With GGA-PBEsol, we obtain for the band of the symmetric C-H stretch of CH2 bonded to C and Zn (one mode per cell) at the reacting site after the step Hf-O-H* + ZnEt2 → Hf-O-ZnEt* + C2H6 (earlier: HfCl4 binds at O-H and loses Cl as HCl, then H2O replaces the grafted group's Cl with OH, releasing HCl (three times)) on (101)-oriented alpha-cristobalite SiO2 with 4.9 Q3 Si-OH surface sites per nm² (cell area 1.6 nm²) (remark: not checked against measurements; another conformer than in r2SCAN+rVV10; the product may have lower forms) an infrared intensity (per cell, field normal to the surface) of 11 km/mol.